Task: estimate the DFT-r2SCAN result for PdScY2 [P4/mmm] (remark: metallic, and in good metals electrons carry most of the heat).
Answer: B/G 2.00, vl 4.39 km s⁻¹, transverse acoustic velocity 2.40 km s⁻¹, average speed of sound 2.68 km s⁻¹, Debye temp. 271 K and κ_min 0.59 W/(m K)